{"compound": "trigonal SrSnF6", "space_group": "P312, #149", "system": "[11-20], [1-100] shear strain component = +5.4%", "method": "r²SCAN", "static dielectric constant ε_0": 6.1}